DFT results

Ni₄Cu₄Bi₃Sb (space group Fm-3m) was studied in r2SCAN meta-GGA, where its formation energy per atom equals 0.03 eV atom⁻¹. Within r2SCANh, MgAl2Se4 (space group R-3m) is found to have a formation energy per atom of -1.18 eV atom⁻¹. Within r2SCAN meta-GGA, Y₃AlN (space group Pm-3m) is found to have a formation energy per atom of -1.06 eV atom⁻¹. Within HSEsol, K₄₀Cu₇AsO₁₆Se₈ (space group Fmm2) is found to have a formation energy per atom of -1.16 eV atom⁻¹. LiMn₁₁Ge₁₁O₃₃(CO₃) (space group P1) was studied in HSE06 hybrid DFT, where its formation energy per atom equals -1.80 eV atom⁻¹. Ti₃Te₂O₁₂ (space group P321) was studied in r2SCAN meta-GGA, where its formation energy per atom equals -2.17 eV atom⁻¹. In₃Al₃SiS₈ (space group P222) was studied in r2SCAN+rVV10, where its formation energy per atom equals -0.93 eV atom⁻¹. Mg₆ZnAlSbTe₇ (space group Pm) was studied in r2SCAN+rVV10, where its formation energy per atom equals -0.84 eV atom⁻¹. Within r2SCAN+rVV10, EuCu₈Cd₃Ge₄Te₄Se₁₂ (space group Pm) is found to have a formation energy per atom of -0.42 eV atom⁻¹. Ca₂MnVO₆ (space group P2₁/c) was studied in r2SCAN meta-GGA, where its formation energy per atom equals -2.83 eV atom⁻¹. Cs2Li2Ba2MgF10 (space group I4/mmm) was studied in r2SCAN+rVV10, where its formation energy per atom equals -3.62 eV atom⁻¹. LiCu₂TaTe₄ (space group P-42m) was studied in r2SCAN+rVV10, where its formation energy per atom equals -0.44 eV atom⁻¹. Within r2SCANh, Ag₁₆Hg₇PdGe₈S₃₂ (space group P1) is found to have a formation energy per atom of -0.32 eV atom⁻¹. Within r2SCAN meta-GGA, Ta₄PtZn₂ (space group P6₂22) is found to have a formation energy per atom of -0.28 eV atom⁻¹. Within GGA-PBEsol, Ba₂PtAu₂ (space group Cmcm) is found to have a formation energy per atom of -0.66 eV atom⁻¹. Hg₃Ga₂S₆ (space group P2₁) was studied in r2SCAN meta-GGA, where its formation energy per atom equals -0.49 eV atom⁻¹. HfTe₅ (hafnium pentatelluride) (space group Cmcm) was studied in r2SCAN+rVV10, where its formation energy per atom equals -0.50 eV atom⁻¹. Within r2SCAN0, NaSr₄GdYAl(BO₃)₆ (space group P1) is found to have a formation energy per atom of -3.13 eV atom⁻¹. Within r2SCAN+rVV10, Li₂CdSnS₄ (space group C222₁) is found to have a formation energy per atom of -0.97 eV atom⁻¹. Within r2SCAN meta-GGA, TiTaVIr₃Ge₂Bi (space group Cm) is found to have a formation energy per atom of -0.55 eV atom⁻¹. 1:2 ordered perovskite barium nickel niobate was studied in r2SCAN meta-GGA, where its formation energy per atom equals -2.96 eV atom⁻¹. Li₅IrSn₂ (space group P-4m2) was studied in r2SCAN meta-GGA, where its formation energy per atom equals -0.41 eV atom⁻¹. Within r2SCAN meta-GGA, SrCa₂SnTe₄ (space group Cm) is found to have a formation energy per atom of -1.52 eV atom⁻¹. KBaFeS4 (space group Pnma) was studied in r2SCAN+rVV10, where its formation energy per atom equals -1.17 eV atom⁻¹.